Computed values

We ran r²SCAN on GdPd2Si2 (I4/mmm, tetragonal) and found that its D(EF) is 0.43 per eV per atom.

We ran r²SCAN on VMnB4 (I-4m2, tetragonal) and found that its D(EF) is 0.38 per eV per atom.

When La3Ru2Al3 (C2/m, monoclinic) is calculated with r²SCAN, the D(EF) is 0.50 per eV per atom.

When CaRu2 (Cmcm, orthorhombic) is calculated with r²SCAN, the D(EF) is 1.03 per eV per atom.

We ran r2SCAN+rVV10 on La4SiTeS2 (P2/m, monoclinic) and found that its D(EF) is 0.39 per eV per atom.

When Mo3Te4 (R-3) is calculated with r²SCAN, the D(EF) is 0.31 per eV per atom.

When MgRuSn4 (I4/mcm, tetragonal) is calculated with r²SCAN, the D(EF) is 0.22 per eV per atom.

We ran r2SCAN+rVV10 on Na2TlHgCl6 (R3) and found that its D(EF) is 0.31 per eV per atom.

We ran r²SCAN on Zr2MoIn (P4/mmm, tetragonal) and found that its D(EF) is 0.55 per eV per atom.

We ran r²SCAN on Ag2MnV2Se6 (C2/m, monoclinic) and found that its D(EF) is 0.097 per eV per atom.

We ran r²SCAN on Ti2Fe3Pt4 (C2/m) and found that its D(EF) is 0.60 per eV per atom.

We ran r²SCAN on Ti3SnH (Pm-3m) and found that its D(EF) is 0.92 per eV per atom.

We ran r²SCAN on Rb7RhO6 (Ibam, orthorhombic) and found that its D(EF) is 0.60 per eV per atom.

We ran r²SCAN on Mn3Pt (P-4m2) and found that its D(EF) is 0.59 per eV per atom.

We ran r²SCAN on Sc3ZrCo2 (Pmc21, orthorhombic) and found that its D(EF) is 0.92 per eV per atom.

When Y3Ru2 (I4/mmm) is calculated with r2SCAN+rVV10, the D(EF) is 0.44 per eV per atom.